[DD-PBE0 on HSE06 geometries] α-quartz SiO2, As incorporated on the Si sublattice next to F incorporated on the O sublattice, charge -1, spin 1/2, about C1 symmetry, nucleus: Si with 4 O at 1.60 to 1.63 Å, 3.0 Å from the atom with the most spin (remark: this charge is never the stable one; the isotropic part lacks core polarization): isotropic ²⁹Si hyperfine coupling a = -9.91 MHz, axial ²⁹Si hyperfine coupling b (A∥ = a + 2b) = -0.96 MHz